When Rb2NpO4(O2) in Immm is calculated with DFT-HSE06, the largest sphere-integrated O moment magnitude is 0.32 μ_B.

We ran r2SCAN+rVV10 on Y2BiSb in R-3m (remark: metallic, and in good metals electrons carry most of the heat) and found that its κ_e at 300 K (Wiedemann–Franz, r2SCAN) is 28 W/(m·K), its Pugh ratio (K/G) is 1.62, its longitudinal elastic wave velocity (v_l) is 4.06 km/s, its v_t is 2.36 km/s, its average acoustic velocity is 2.62 km/s, its Debye temperature θ_D is 250 K and its theoretical minimum κ_L is 0.50 W/(m·K).

When CaY2Au3In3 in Amm2 is calculated with DFT-r2SCAN, the resistivity–mean free path product along the worst axis is 36.0 ×10⁻¹⁶ Ω m².

We ran DFT-r2SCAN on RaAm(CO3)2F in R-3m and found that its O 2p PDOS per atom integrated over occupied states is 4.7, its band center ε_2p − E_VBM of occupied O states is -4.56 eV, its F 2p PDOS per atom integrated over occupied states is 5.7 and its band center ε_2p − E_VBM of occupied F states is -4.02 eV.

When ordered Ba0.5Sr0.5Ga2O4 in P-31m is calculated with DFT-r2SCAN, the m_h (∥ ab) is 4.1 m_0.

When Cs3CuMn2Cl9 in C2/m is calculated with r2SCAN+U+rVV10, the energy separation to the next valence band of the same spin is 0.21 eV.

We ran DFT-HSE06 on C13H19ClO3 in P-1 and found that its calculated E_g^dir is 5.34 eV and its calculated band gap including spin-orbit coupling is 5.34 eV.

We ran DFT-r2SCAN on NbFe6Al5 in Immm and found that its Fermi-level density of states is 0.52 per eV per atom.

When TlYVCl6 in P-31c is calculated with r2SCAN+U+rVV10, the n-type DOS effective mass is 4.4 m_0, the electron effective density of states (Nc) at 300 K is 2.3e+20 per cm³, the splitting between the lowest CB and the next like-spin CB is 0.02 eV, the hole density-of-states effective mass is 28 m_0, the valence band effective density of states N_v at 300 K is 3.7e+21 per cm³ and the energy separation to the next valence band of the same spin is 0.00 eV.

We ran DFT-r2SCAN on Sc3HfZr2 in Pmmn and found that its CIE L* is 78, its CIELAB a* is 2, its yellowness (b*) is 6 and its C*_ab is 6.

We ran r2SCAN+rVV10 on Nb2PdSe4S2 in C2/m and found that its Pd 4d PDOS per atom integrated over occupied states is 8.9, its centre of gravity of the occupied Pd 4d states with respect to the Fermi energy is -3.31 eV, its Nb 4d PDOS per atom integrated over occupied states is 3.9, its Se 4p PDOS per atom integrated over occupied states is 4.3, its centre of gravity of the occupied Se 4p states with respect to the Fermi energy is -3.26 eV and its S 3p PDOS per atom integrated over occupied states is 4.4.

We ran r2SCAN shifted to the HSE06 gap on Li2PaNpN4 in I-4m2 and found that its calculated onset energy in excess of the band gap E_g is 0.02 eV, its energy at which direct absorption first reaches 10 per micrometre is 3.07 eV, its direct absorption coefficient at 589 nm is 0.00 per μm and its ideal solar cell efficiency for a 0.5 μm thick absorber with direct absorption only is 19.2 %.